Hg2SnGeAs4 [No. 82] by PET-OMat-S (machine-learned potential) => volume 28.2 Å³/atom
ScAt3 [No. 63] by r2SCAN+D3(BJ) => formation energy -1.39 eV/atom